First-principles data

Crystal	Case	Theory	Remark	Result
charge-compensated Al/Si co-doped polar orthorhombic ZrO2 (Pca2_1) with Al on 6.25% and Si on 3.12% of cation sites and vacancies on 1.56% of O sites	stress-free, one quasi-random Zr29Al2SiO63 cell, lowest unconstrained path found for polarization reversal in 32 formula units	DFT (LDA)	not checked against measurements; the polar phase is strongly distorted	ferroelectric switching energy barrier 70.3 meV per formula unit
ZrO2 (polar orthorhombic, No. 29) doped with Ba and Nb on 6.25% and 12.5% of the cation sites respectively	stress-free, one quasi-random Zr26Nb4Ba2O64 cell, uniform polarization reversal with the polar and spacer layers swapping roles	HSE06 on r²SCAN+rVV10 geometries	not checked against measurements	ferroelectric switching energy barrier 26.9 meV per formula unit
(Sr, Si)-codoped w-GaN with Sr on 8.33% and Si on 8.33% of cation sites	stress-free, one quasi-random Ga40Sr4Si4N48 cell, lowest unconstrained path found for polarization reversal in 48 formula units	r²SCAN+rVV10	not checked against measurements	ferroelectric switching energy barrier 92.1 meV per formula unit
polar orthorhombic (Pca21) ZrO2 with Al on 3.12% of the cation sites and V on 3.12% of the cation sites	stress-free, one quasi-random Zr30AlVO64 cell, uniform polarization reversal with the polar and spacer layers swapping roles	DFT-r2SCAN	not checked against measurements	ferroelectric switching energy barrier 17.4 meV per formula unit; total energy change on polarization reversal with the dopant configuration frozen -3.2 meV per formula unit; half of the polarisation reversal 2P_s along the c-axis 42.5 μC cm⁻²
(Zn, Ti)-codoped w-AlN with Zn on 16.7% and Ti on 16.7% of cation sites	(0001) film at +1% biaxial strain, one quasi-random Al32Zn8Ti8N48 cell, lowest unconstrained path found for polarization reversal in 48 formula units	r²SCAN+rVV10	not checked against measurements	ferroelectric switching energy barrier 77.1 meV per formula unit
polar orthorhombic HfO2 (space group Pca2_1) with 3.12% of the cations replaced by Y and 1.56% of the anions replaced by H	stress-free, one quasi-random Hf31YO63H cell, uniform polarization reversal with the polar and spacer layers swapping roles	HSE06 on r²SCAN+rVV10 geometries	not checked against measurements; may be too low, as this method's own top may lie elsewhere; another path to the same state is lower	ferroelectric switching energy barrier 52.2 meV per formula unit
polar Pca2₁ phase of ZrO2 with 6.25 cat.% Ca and compensating vacancies on 3.12% of O sites	(001) film at 0% biaxial strain, one quasi-random Zr30Ca2O62 cell, uniform polarization reversal with oxygen crossing the cation planes, through Pbcm	DFT-r2SCAN	not checked against measurements; the polar phase is strongly distorted	ferroelectric switching energy barrier 168.4 meV per formula unit; total energy change on polarization reversal with the dopant configuration frozen 9.6 meV per formula unit; half of the polarisation reversal 2P_s along the c-axis 76.9 μC cm⁻²
polar Pca2₁ phase of HfO2 with 12.5 cat.% Y and compensating vacancies on 3.12% of O sites	(001) film at +2% biaxial strain, one quasi-random Hf28Y4O62 cell, uniform polarization reversal with oxygen crossing the cation planes, through Pbcm	r²SCAN+rVV10	not checked against measurements	ferroelectric switching energy barrier 187.6 meV per formula unit; total energy change on polarization reversal with the dopant configuration frozen 22.2 meV per formula unit; half of the polarisation reversal 2P_s along the c-axis 70.7 μC cm⁻²
Sn-substituted Pca2₁ HfO2, 6.25% of cation sites	(111) film at 0% biaxial strain, one quasi-random Hf30Sn2O64 cell, uniform polarization reversal through the tetragonal structure	HSE06 on r²SCAN+rVV10 geometries	not checked against measurements	ferroelectric switching energy barrier 73.5 meV per formula unit
polar Pca2₁ phase of ZrO2 with 6.25 cat.% La and compensating vacancies on 1.56% of O sites	(111) film at 0% biaxial strain, one quasi-random Zr30La2O63 cell, lowest unconstrained path found for polarization reversal in 32 formula units	DFT-PBEsol	not checked against measurements	ferroelectric switching energy barrier 26.5 meV per formula unit
wurtzite-type ZnO with calcium substituted on 25% of the cation sites	(0001) film at +1% biaxial strain, one quasi-random Zn36Ca12O48 cell, uniform polarization reversal through the layered hexagonal structure	DFT-r2SCAN	not checked against measurements	ferroelectric switching energy barrier 129.4 meV per formula unit; total energy change on polarization reversal with the dopant configuration frozen 4.6 meV per formula unit; half of the polarisation reversal 2P_s along the c-axis 65.0 μC cm⁻²
polar orthorhombic (Pca21) ZrO2 with Sc on 12.5% of the cation sites and compensating vacancies on 3.12% of the O sites	(001) film at +2% biaxial strain, one quasi-random Zr28Sc4O62 cell, uniform polarization reversal with oxygen crossing the cation planes, through Pbcm	HSE06 on r²SCAN+rVV10 geometries	not checked against measurements; the polar phase is strongly distorted	ferroelectric switching energy barrier 198.4 meV per formula unit
wurtzite GaN with Lu on 33.3% of the cation sites	(0001) film at +3% biaxial strain, one quasi-random Ga32Lu16N48 cell, uniform polarization reversal through the layered hexagonal structure	r²SCAN+rVV10	not checked against measurements	ferroelectric switching energy barrier 210.5 meV per formula unit; total energy change on polarization reversal with the dopant configuration frozen 1.1 meV per formula unit; half of the polarisation reversal 2P_s along the c-axis 94.9 μC cm⁻²
wurtzite-type ZnS with cadmium substituted on 8.33% of the cation sites	stress-free, one quasi-random Zn44Cd4S48 cell, lowest unconstrained path found for polarization reversal in 48 formula units	DFT-r2SCAN	not checked against measurements	ferroelectric switching energy barrier 77.0 meV per formula unit
polar Pca2₁ phase of ZrO2 with 6.25 cat.% Ga and compensating vacancies on 1.56% of O sites	(001) film at -1% biaxial strain, one quasi-random Zr30Ga2O63 cell, lowest unconstrained path found for polarization reversal in 32 formula units	DFT-r2SCAN	not checked against measurements	ferroelectric switching energy barrier 24.1 meV per formula unit
(Mg, Hf)-codoped w-AlN with Mg on 8.33% and Hf on 8.33% of cation sites	(0001) film at +3% biaxial strain, one quasi-random Al40Mg4Hf4N48 cell, uniform polarization reversal through the layered hexagonal structure	r²SCAN+rVV10	not checked against measurements	ferroelectric switching energy barrier 132.9 meV per formula unit; total energy change on polarization reversal with the dopant configuration frozen 0.2 meV per formula unit; half of the polarisation reversal 2P_s along the c-axis 107.2 μC cm⁻²
Ge-substituted Pca2₁ Hf0.75Zr0.25O2, 3.12% of cation sites	stress-free, one quasi-random Hf23Zr8GeO64 cell, lowest unconstrained path found for polarization reversal in 32 formula units	HSE06 on r²SCAN+rVV10 geometries	not checked against measurements	ferroelectric switching energy barrier 35.8 meV per formula unit
HfO2 (polar orthorhombic, No. 29) doped with Ba and Mo on 6.25% and 6.25% of the cation sites respectively	stress-free, one quasi-random Hf28Ba2Mo2O64 cell, uniform polarization reversal with oxygen crossing the cation planes, through Pbcm	r²SCAN+rVV10	not checked against measurements	ferroelectric switching energy barrier 126.5 meV per formula unit; total energy change on polarization reversal with the dopant configuration frozen 5.2 meV per formula unit; half of the polarisation reversal 2P_s along the c-axis 70.1 μC cm⁻²
(Mg, Ti)-codoped w-AlN with Mg on 8.33% and Ti on 8.33% of cation sites	(0001) film at +2% biaxial strain, one quasi-random Al40Mg4Ti4N48 cell, lowest unconstrained path found for polarization reversal in 48 formula units	r²SCAN+rVV10	not checked against measurements	ferroelectric switching energy barrier 71.9 meV per formula unit
polar Pca2₁ phase of HfO2 with 3.12 cat.% Be and compensating vacancies on 1.56% of O sites	(111) film at +2% biaxial strain, one quasi-random Hf31BeO63 cell, lowest unconstrained path found for polarization reversal in 32 formula units	HSE06 on r²SCAN+rVV10 geometries	not checked against measurements	ferroelectric switching energy barrier 38.9 meV per formula unit
polar Pca2₁ phase of Hf0.5Zr0.5O2 with 12.5 cat.% Ga and compensating vacancies on 3.12% of O sites	(111) film at 0% biaxial strain, one quasi-random Hf14Zr14Ga4O62 cell, lowest unconstrained path found for polarization reversal in 32 formula units	HSE06 on r²SCAN+rVV10 geometries	not checked against measurements	ferroelectric switching energy barrier 85.4 meV per formula unit
wurtzite GaN with Ca on 16.7% of the cation sites and Si on 16.7% of the cation sites	(0001) film at -2% biaxial strain, one quasi-random Ga32Ca8Si8N48 cell, lowest unconstrained path found for polarization reversal in 48 formula units	HSE06 on r²SCAN+rVV10 geometries	not checked against measurements	ferroelectric switching energy barrier 78.3 meV per formula unit
polar Pca2₁ phase of HfO2 with 6.25 cat.% Ba and compensating vacancies on 3.12% of O sites	(001) film at +2% biaxial strain, one quasi-random Hf30Ba2O62 cell, uniform polarization reversal with oxygen crossing the cation planes, through Pbcm	DFT-PBEsol	not checked against measurements	ferroelectric switching energy barrier 142.9 meV per formula unit; total energy change on polarization reversal with the dopant configuration frozen 0.0 meV per formula unit; half of the polarisation reversal 2P_s along the c-axis 65.4 μC cm⁻²
wurtzite GaN with Cr on 4.17% of the cation sites	stress-free, one quasi-random Ga46Cr2N48 cell, lowest unconstrained path found for polarization reversal in 48 formula units	DFT-PBEsol	not checked against measurements	ferroelectric switching energy barrier 106.1 meV per formula unit
(Li, Si)-codoped w-GaN with Li on 12.5% and Si on 25% of cation sites	stress-free, one quasi-random Ga30Si12Li6N48 cell, uniform polarization reversal through the layered hexagonal structure	HSE06 on r²SCAN+rVV10 geometries	not checked against measurements	ferroelectric switching energy barrier 410.7 meV per formula unit
polar orthorhombic (Pca21) HfO2 with Ti on 6.25% of the cation sites	(001) film at +2% biaxial strain, one quasi-random Hf30Ti2O64 cell, lowest unconstrained path found for polarization reversal in 32 formula units	HSE06 on r²SCAN+rVV10 geometries	not checked against measurements; the path passes a structure below both polar states; its saddle is one of uniform reversal	ferroelectric switching energy barrier 3.0 meV per formula unit
La-doped ferroelectric orthorhombic HfO2 (Pca2_1, 12.5% of cation sites) with charge-compensating vacancies on 3.12% of the O sites and the dopants successively filling adjacent cation planes perpendicular to the a axis	stress-free, Hf28La4O62 cell, lowest unconstrained path found for polarization reversal in 32 formula units	DFT (LDA)	not checked against measurements	ferroelectric switching energy barrier 58.0 meV per formula unit
(Mg, Hf)-codoped w-AlN with Mg on 16.7% and Hf on 16.7% of cation sites	(0001) film at -1% biaxial strain, one quasi-random Al32Mg8Hf8N48 cell, uniform polarization reversal through the layered hexagonal structure	DFT (LDA)	not checked against measurements	ferroelectric switching energy barrier 291.7 meV per formula unit; total energy change on polarization reversal with the dopant configuration frozen -6.4 meV per formula unit; half of the polarisation reversal 2P_s along the c-axis 123.1 μC cm⁻²
Zr-substituted wurtzite Al0.75Sc0.25N (cation-site fraction 6.25%) with compensating cation vacancies (cation-site fraction 2.08%)	(0001) film at +1% biaxial strain, one quasi-random Al32Sc12Zr3N48 cell, uniform polarization reversal through the layered hexagonal structure	DFT (LDA)	not checked against measurements	ferroelectric switching energy barrier 106.3 meV per formula unit; total energy change on polarization reversal with the dopant configuration frozen 9.0 meV per formula unit; half of the polarisation reversal 2P_s along the c-axis 91.0 μC cm⁻²
(Sr, Hf)-codoped w-AlN with Sr on 12.5% and Hf on 12.5% of cation sites	stress-free, one quasi-random Al36Sr6Hf6N48 cell, lowest unconstrained path found for polarization reversal in 48 formula units	DFT-PBEsol	not checked against measurements	ferroelectric switching energy barrier 48.8 meV per formula unit
polar orthorhombic (Pca21) HfO2 with N on 3.12% of the anion sites and compensating vacancies on 1.56% of the O sites	(111) film at +2% biaxial strain, Hf32O61N2 cell, uniform polarization reversal with oxygen crossing the cation planes, through Pbcm	HSE06 on r²SCAN+rVV10 geometries	not checked against measurements	ferroelectric switching energy barrier 208.5 meV per formula unit
polar orthorhombic ZrO2 (space group Pca2₁)	(101) film at +1% biaxial strain, uniform polarization reversal with the polar and spacer layers swapping roles	DFT-PBEsol	not checked against measurements; another path to the same state is lower	ferroelectric switching energy barrier 85.0 meV per formula unit